| formula | space group | case | functional | remark | result |
|---|---|---|---|---|---|
| In4IrY | Cmcm | - | r2SCAN | - | electric field gradient Vzz at Ir 9.29 ×10²¹ V/m²; EFG asymmetry (Ir) 0.23; size of the Ir NMR quadrupolar coupling CQ 183 MHz; max. NQR freq. (Ir) 92.5 MHz |
| SrCa2IrO6 | P21/c | 193Ir Mössbauer spectrum | r2SCAN | - | ΔEQ(Ir) -1.11 mm/s; electric field gradient Vzz at Ir -6.87 ×10²¹ V/m²; EFG asymmetry (Ir) 0.56 |
| SrRhIrSi2 | I-4m2 | - | r2SCAN | - | electric field gradient Vzz at Ir 2.50 ×10²¹ V/m²; EFG asymmetry (Ir) 0.00; size of the Ir NMR quadrupolar coupling CQ 49.3 MHz; max. NQR freq. (Ir) 24.6 MHz |
| OsHoB4 | Pbam | - | r2SCAN | - | electric field gradient Vzz at Os 6.84 ×10²¹ V/m²; EFG asymmetry (Os) 0.54; size of the Os NMR quadrupolar coupling CQ 142 MHz; max. NQR freq. (Os) 74.4 MHz |
| VAuSe2 | P63/mmc | 197Au Mössbauer spectrum | r2SCAN | - | ΔEQ(Au) -3.96 mm/s; electric field gradient Vzz at Au -37.3 ×10²¹ V/m²; EFG asymmetry (Au) 0.03 |
| AuCo2Ge4 | R-3m | 197Au Mössbauer spectrum | r2SCAN | - | ΔEQ(Au) -3.46 mm/s; electric field gradient Vzz at Au -32.6 ×10²¹ V/m²; EFG asymmetry (Au) 0.00 |
| Dy2Co2Al | Immm | - | r2SCAN | - | paramagnetic Curie temperature θp with 4f moments omitted 424 K |
| amorphous Al1O0.33N0.78 on 4H-SiC | - | - | r2SCAN | a learned potential made the glass | insulator density 3.034 g/cm³; high-frequency dielectric constant of the insulator 3.930 |
| V3TiO8 | P1 | - | r2SCAN+U | - | square root of the a-axis mean-square displacement of Ti at 298 K 0.059 Å; √⟨u_b²⟩ of Ti at 298 K 0.062 Å; rms displacement of Ti along c at 298 K 0.061 Å; square root of the a-axis mean-square displacement of V at 298 K 0.061 Å; √⟨u_b²⟩ of V at 298 K 0.060 Å; rms displacement of V along c at 298 K 0.062 Å |
| BaSn2S3 | P21/m | holes | r2SCAN with spin–orbit coupling | - | absolute Seebeck coefficient S(T = 600 K) at doping level N = 1e+21 cm⁻³ 34 μV/K |
| Ir2CoLa8 | C2/m | - | r2SCAN | - | size of the Ir NMR quadrupolar coupling CQ 678 MHz; max. NQR freq. (Ir) 340 MHz |
| Ba2CaOsO6 | Fm-3m | - | r2SCAN | - | Curie transition temperature 68 K |
| C2/m BiSe2(100) on F-43m InP(110) | - | - | r2SCAN+rVV10 with HSE06 band edges | - | barrier height for holes going from BiSe2 to InP 0.47 eV; barrier height for electrons going from InP to BiSe2 -0.21 eV |
| RbIBr3 | Pmmn | - | r2SCAN+rVV10 | - | daylight transmittance of a 10 nm film 72 % |
| AlInZn3O6 | R3m | - | r2SCAN with spin–orbit coupling | - | undoped conductivity σ along lattice vector a divided by scattering time τ at 900 K 8.4e-05 ×10¹⁸ per Ω m s; ratio of c-axis electrical conductivity to relaxation time at 900 K without doping 5.4e-05 ×10¹⁸ per Ω m s |
| AuPClF3 | Pnma | - | r2SCAN+rVV10 | - | electric field gradient Vzz at Au -53.8 ×10²¹ V/m²; EFG asymmetry (Au) 0.10; size of the Au NMR quadrupolar coupling CQ 711 MHz; max. NQR freq. (Au) 356 MHz |
| LiNp2I8 | P-1 | - | r2SCAN+rVV10 | - | average QTAIM atomic volume of Li 4.3 Å3; average QTAIM atomic volume of Np 22.3 Å3; average QTAIM atomic volume of I 51.9 Å3 |
| Pt2Zr2Ge | P4/mbm | - | r2SCAN | - | electric field gradient Vzz at Ge 1.28 ×10²¹ V/m²; size of the Ge NMR quadrupolar coupling CQ 6.05 MHz; max. NQR freq. (Ge) 1.01 MHz |
| RhTiAs | F-43m | electrons | HSE06 with spin–orbit coupling | - | absolute Seebeck coefficient S(T = 300 K) at doping level N = 1e+18 cm⁻³ -559 μV/K; absolute Seebeck coefficient S(T = 300 K) at doping level N = 1e+19 cm⁻³ -364 μV/K; absolute Seebeck coefficient S(T = 300 K) at doping level N = 1e+20 cm⁻³ -194 μV/K; absolute Seebeck coefficient S(T = 300 K) at doping level N = 1e+21 cm⁻³ -124 μV/K |
| zinc(II) sulfide | P3m1 | holes | r2SCAN with spin–orbit coupling | - | absolute Seebeck coefficient S(T = 600 K) at doping level N = 1e+18 cm⁻³ 671 μV/K; absolute Seebeck coefficient S(T = 600 K) at doping level N = 1e+19 cm⁻³ 474 μV/K; absolute Seebeck coefficient S(T = 600 K) at doping level N = 1e+20 cm⁻³ 281 μV/K |
| RbCoUS3 | Cmcm | - | r2SCAN | - | density of electronic states at εF 0.26 per eV per atom |
| BiOF(001) (P4/nmm) deposited on PbSe(100) (Fm-3m) | - | - | r2SCAN+rVV10 with HSE06 band edges | this method missed its lab check | barrier height for electrons going from PbSe to BiOF 0.62 eV |
| AlAgCaF6 | P-31c | electrons | r2SCAN with spin–orbit coupling | - | maximum S²σ/τ at 900 K 16 ×10¹⁰ W/(m K² s) |
| Np2BiNa3Se6 | C2/m | - | r2SCAN+rVV10 | - | average partial charge on sodium by Bader partitioning 0.86 e; average partial charge on bismuth by Bader partitioning 1.19 e; average partial charge on neptunium by Bader partitioning 1.79 e; average partial charge on selenium by Bader partitioning -1.22 e |
| VSn2RbBr8 | P-1 | - | r2SCAN with spin–orbit coupling | - | magnetic anisotropy ΔE 0.17 meV per magnetic atom |
| NiFe2Mo | I-4m2 | - | r2SCAN with spin–orbit coupling | - | MAE/V -0.30 MJ/m³; magnetic anisotropy ΔE -0.045 meV per magnetic atom |
| UHo3K3S8 | R-3m | - | r2SCAN+rVV10 | - | U spin moment magnitude (with SOC, without 4f moments) 1.77 μ_B |
| Al3AuCa | I4mm | - | r2SCAN | - | size of the Au NMR quadrupolar coupling CQ 199 MHz; max. NQR freq. (Au) 99.3 MHz |
| Ir2Ca3C | C2/c | - | r2SCAN | - | electric field gradient Vzz at Ir -42.1 ×10²¹ V/m²; EFG asymmetry (Ir) 0.30; size of the Ir NMR quadrupolar coupling CQ 830 MHz; max. NQR freq. (Ir) 421 MHz |
| titanium(IV) sulfite | P21/c | absolute temperature 300 K | r2SCAN+U | - | 100 × τ_4ph⁻¹/τ_total⁻¹ for heat-carrying modes 15; coherence contribution to lattice thermal conductivity in percent 26 |
| IrMoP | Pnma | - | r2SCAN | - | size of the Ir NMR quadrupolar coupling CQ 146 MHz; max. NQR freq. (Ir) 78.8 MHz |
| NbP(001) (I41md)/Ag3PSe4(010) (Pmn21) | - | - | r2SCAN+rVV10 | this method failed a lab check: work of separation | interfacial work of separation 1.42 J/m^2 |